- In2Au3Sn2 in #12: PBE mean Au-site bond distance (CN = 6) 2.877 Å
- AuInSn in #8: PBEsol mean Au-site bond distance (CN = 6) 2.795 Å